First-principles data

cubic Nd3Ni6Si2 (space group Im-3m, No. 229) was studied in r²SCAN, where its ε_2^inter(0.5 eV) equals 67, its ε_2^inter(0.75 eV) equals 58, its ε_2^inter(1 eV) equals 35, its ε_2^inter(1.25 eV) equals 31, its ε_2^inter(1.5 eV) equals 50 and its ε_2^inter(2 eV) equals 24. orthorhombic CuPtAsSe2 (space group Cmc2_1, No. 36) was studied in r²SCAN, where its V_zz at the Cu nucleus equals 1.75 ×10²¹ V/m², its EFG asymmetry (Cu) equals 0.74, its magnitude of C_Q(Cu) equals 9.34 MHz, its highest Cu NQR frequency equals 5.07 MHz, its V_zz at the As nucleus equals 15.6 ×10²¹ V/m² and its EFG asymmetry (As) equals 0.05. tetragonal MgPt4Zn2Ge (space group P4/mmm, No. 123) was studied in r²SCAN, where its plasma frequency ω_p equals 6.51 eV, its r.m.s. Fermi speed equals 10.2 ×10⁵ m/s, its ρλ equals 12.8 ×10⁻¹⁶ Ω m², its smallest principal plasma frequency equals 5.95 eV, its maximum plasma frequency equals 7.49 eV and its resistivity–mean free path product along the best axis equals 9.63 ×10⁻¹⁶ Ω m². cubic LaMg2Al (space group F-43m, No. 216) was studied in r²SCAN, where its density of states at the Fermi level equals 0.27 per eV per atom. Within r²SCAN, orthorhombic Li3Mg2NbO6 (space group Fddd, No. 70) is found to have a V_zz at the Mg nucleus of 0.04 ×10²¹ V/m², an EFG asymmetry (Mg) of 0.76, a magnitude of C_Q(Mg) of 0.192 MHz, a highest Mg NQR frequency of 0.053 MHz, a V_zz at the Nb nucleus of -1.14 ×10²¹ V/m² and an EFG asymmetry (Nb) of 0.67. Within r²SCAN+rVV10, orthorhombic Ba2GaSbS5 (space group Pnma, No. 62) is found to have a 44 component of the elastic stiffness tensor in Voigt notation of 30.3 GPa, a 55 component of the elastic stiffness tensor in Voigt notation of 16.9 GPa and a 66 component of the elastic stiffness tensor in Voigt notation of 14.8 GPa. orthorhombic Sr2YCu2AlO7 (space group Ima2, No. 46) was studied in r²SCAN, where its B_0 equals 127 GPa. Within r²SCAN, rhombohedral Gd2NiRu3 (space group R-3m, No. 166) is found to have a minimum Ru–Ru interatomic distance of 2.61 Å, a nearest-neighbour Ni–Ru distance of 2.65 Å and a nearest-neighbour Gd–Ru distance of 3.07 Å.